Au3SbSr4 in I4/mmm, tetragonal (+1% equibiaxial strain in (001)) was studied in HSE12s+SOC, where its theoretical band gap equals 0.0 eV.

CoPtTi4 in P4/mmm, tetragonal was studied in MS0, where its magnetic moment equals 0.1 μB/atom.

NiPt2Ta in I-4m2, tetragonal was studied in GGA-PBEsol, where its lowest optical phonon at the zone centre (negative if imaginary) equals 120.6 cm⁻¹.

Mo3ReSn4W4 in Amm2, orthorhombic (-0.75% equibiaxial strain in (100)) was studied in r²SCAN+SOC, where its density of states within about 0.4 eV of the Fermi level equals 0.393 states/eV per atom.

Within GGA-PBEsol, BeGeN2 in I-42d, tetragonal is found to have a lowest optical phonon at the zone centre (negative if imaginary) of 256.4 cm⁻¹, a mean electronic relative permittivity of 5.289, a long-wavelength refractive index (mean over directions) of 2.300 and a birefringence (extraordinary less ordinary index) of 0.017.

Cd2Zn3Te5 in I-4m2 was studied in GGA-PBEsol (remark: without LO-TO splitting), where its highest zone-center phonon equals 192 cm-1.

Within HSE, F4Ir in Fdd2, orthorhombic (under 5 GPa pressure) is found to have a largest spin moment on one atom of 0.736 μB.

Within GGA-PBEsol, InMgNiPt in F-43m, cubic is found to have a density of states within about 0.2 eV of the Fermi level of 0.511 states/eV per atom, a mean Fermi velocity of 6.677 10⁵ m/s, an elastic constant C11 of 133.5 GPa, an elastic constant C12 of 139.0 GPa, an elastic constant C44 of 78.73 GPa and a shear modulus (Hill average) of 29.25 GPa.